Simulation summary

Task: estimate the r²SCAN+D4 result for monoclinic Cu₂SiS₃ (uniaxially strained by +3.6% along [001]).
Answer: wavenumber of the lowest-lying optical phonon at the Brillouin zone centre (negative if imaginary) 73.78 1/cm, mean high-frequency relative permittivity 8.208 and directionally averaged long-wavelength refractive index 2.865

Q: What does PET-OMat-S (machine-learned potential) give for Rh6CuNiAl4 (space group I4/mmm) (-1.5% biaxial strain in the (100) plane)?
A: The wavenumber of the lowest-lying optical phonon at the Brillouin zone centre (negative if imaginary) is 67.51 1/cm.

Task: estimate the PET-OMat-S (machine-learned potential) result for monoclinic CoInSi (space group P2₁/m) ((010) in-plane biaxial strain of +2%).
Answer: wavenumber of the lowest-lying optical phonon at the Brillouin zone centre (negative if imaginary) 96.04 1/cm

Task: estimate the SevenNet-l3i5 (machine-learned potential) result for wurtzite CdTe (space group P63mc).
Answer: wavenumber of the lowest-lying optical phonon at the Brillouin zone centre (negative if imaginary) 27.27 1/cm